Calculations on Rb3NbO4 in I-42m (+4.5% biaxial strain in the (100) plane, other dimensions held) with vdW-DF-C09 yield a hole mass (harmonic mean over directions) of 4.243 m_e, an energy relative to the unstrained cell of 19.09 meV/atom and a mean in-plane stress, positive in tension of 2.583 GPa. With GFN1-xTB (tight binding), we obtain for ordered WS0.75Se1.25 in Pm, monoclinic (-0.8% biaxial strain in the (001) plane) (remark: doubtful: it relaxed to a cell whose proportions differ from the given one's by over 8%) a hole mass (harmonic mean over directions) of 0.772 m_e, an energy relative to the unstrained cell of 1.576 meV/atom and a mean in-plane stress, positive in tension of -1.776 GPa. With r2SCAN+rVV10, we obtain for C22H12S4 in P-1, triclinic (remark: doubtful: the cell isn't fully relaxed) a hole mass (harmonic mean over directions) of 3.776 m_e. With rVV10, we obtain for C6Al2Cl10N2S4 in P-1 (at 2 GPa) a hole mass (harmonic mean over directions) of 2.853 m_e. Calculations on B2AsN in P-4m2 with GFN1-xTB (tight binding) yield a hole mass (harmonic mean over directions) of 0.384 m_e, a shear modulus (Hill average) of 176.0 GPa, a Young's modulus (Hill average) of 423.1 GPa, an elastic constant C11 of 518.3 GPa and an elastic constant C12 of 65.60 GPa. Calculations on C10H4Br4N2 in Cc (at 2 GPa) with r2SCAN+D3(BJ)-ATM (remark: doubtful) yield a hole mass (harmonic mean over directions) of 9.091 m_e. Calculations on AcCd2BiO6 in R3, rhombohedral (-2.4% biaxial strain in the (0001) plane) with mBJ yield a hole mass (harmonic mean over directions) of 3.175 m_e. With BEEF-vdW, we obtain for ordered Si0.5Sn0.5 in I-4, tetragonal a hole mass (harmonic mean over directions) of 0.070 m_e.